Formula  Space group  Method  Result
NaNi$_{2}$CoO$_{4}$  P2$_{1}$/m  r²SCAN+U+rVV10  volumetric mass density 5.98 g cm⁻³; energy relative to the most stable decomposition products 40 meV atom⁻¹
Li$_{2}$Ni$_{2}$Ga$_{3}$  R-3m  RPA on RPBE's orbitals, for r²SCAN's lowest face  surface formation energy calculated within the random-phase approximation (RPA) 0.89 J/m^2